- film of Sb₂Te₂Se(0001) (R3̄m) on MoTe₂(0001) (P6₃/mmc): r2SCAN+rVV10 work of separation 0.284 J/m², shortest distance across 3.84 Å, interface dipole -0.00165 eV
- film of SrO(100) (Fm3̄m) on CdSe(112̄0) (P6₃mc): r2SCAN+rVV10 work of separation 0.463 J/m², shortest distance across 2.24 Å, interface dipole -1.78 eV
- film of SnSe₂(0001) (P3̄m1) on Si(110) (Fd3̄m), coincidence cell 4: r2SCAN+rVV10 work of separation 1.04 J/m², shortest distance across 2.28 Å, interface dipole 0.553 eV
- I-42d ZnSiAs2(100) on Cmc21 Ca3Ti2O7(100), fit 2: r2SCAN+rVV10 work of separation 0.466 J/m², shortest distance across 1.85 Å, interface dipole 2.25 eV
- film of La₂GeI₂(0001) (R3̄m) on GaSb(111)A (F4̄3m): r2SCAN+rVV10 work of separation 0.134 J/m², shortest distance across 3.79 Å, interface dipole 0.135 eV
- film of Ca(111) (Fm3̄m) on CoSi₂(111) (Fm3̄m): r2SCAN+rVV10 work of separation 2.88 J/m², shortest distance across 2.89 Å, contact potential -2.07 eV
- Fm-3m RbF(100) on Fm-3m CaS(100): r2SCAN+rVV10 work of separation 0.644 J/m², shortest distance across 2.56 Å, interface dipole -2.70 eV
- film of LaZn₅(101̄0) (P6/mmm) on Cu(100) (Fm3̄m), coincidence cell 4: r2SCAN+rVV10 work of separation 2.76 J/m², shortest distance across 2.35 Å, contact potential -0.427 eV
- film of HfRu(110) (Pm3̄m) on V₃Si(110) (Pm3̄n): r2SCAN+rVV10 work of separation 4.67 J/m², shortest distance across 2.27 Å, contact potential -0.310 eV
- film of Ti₂AlN(0001) (P6₃/mmc) on GaGeTe(0001) (R3̄m): r2SCAN+rVV10 (remark: this method failed a lab check: work of separation) work of separation 1.51 J/m²
- film of TiIr₃(100) (Pm3̄m) on BiO₂(100) (C2/c): r2SCAN+rVV10 (remark: this method failed a lab check: work of separation) work of separation 4.98 J/m²
- P63/mmc Mg(10-11) on Pm-3m SrMg(110): r2SCAN+rVV10 work of separation 1.23 J/m², shortest distance across 2.94 Å, contact potential 0.915 eV
- film of Ag(111) (Fm3̄m) on HoTl(111) (Pm3̄m): r2SCAN+rVV10 work of separation 1.80 J/m², shortest distance across 2.74 Å, contact potential 0.270 eV
- P4/nmm SnO(001) on I-42d ZnGeP2(100): r2SCAN+rVV10 work of separation 0.517 J/m², shortest distance across 2.66 Å, interface dipole -0.460 eV
- film of Tl(0001) (P6₃/mmc) on Ti₂C(111) (Fd3̄m): r2SCAN+rVV10 work of separation 2.49 J/m², shortest distance across 2.78 Å, contact potential -1.04 eV
- film of TaSe₃(001) (P2₁/m) on NiSi₂(111) (Fm3̄m): r2SCAN+rVV10 work of separation 0.728 J/m², shortest distance across 2.38 Å, contact potential 0.957 eV